DFT results

compound  system  method  remark  result
free-standing (100) slab of antipolar orthorhombic (Pbca) HfO2 with 6 cation layers  indices for (a, b, c) = (10.0, 5.2, 5.0) Å, 1 HF(ads) per 26 Å² on each side  r²SCAN+rVV10  not checked against measurements; sensitive to the arrangement of H; the k-mesh can miss a band edge  ionisation energy (mean of both faces) 8.15 eV; electron affinity (mean of both faces) 3.38 eV; calculated band gap (counting any surface states) 4.78 eV
substrate-free ZrO2 film 12 cation layers thick, cut parallel to the (110) plane of the monoclinic P21/c crystal  bare surfaces  one-shot HSE06 on r²SCAN+rVV10 orbitals and geometries  this method missed its lab check; the k-mesh can miss a band edge  ionisation energy (from the bulk band edge, mean of both faces) 6.85 eV
a free-standing (001) film of 5 cation layers cut from antipolar orthorhombic (Pbca) Hf0.5Zr0.5O2  indexed on a 10.0 × 5.2 × 5.1 Å cell, Hf and Zr in alternate planes, bare  r²SCAN+rVV10  not checked against measurements; the k-mesh can miss a band edge  ionisation energy (mean of both faces) 7.06 eV; electron affinity (mean of both faces) 3.09 eV; calculated band gap (counting any surface states) 3.97 eV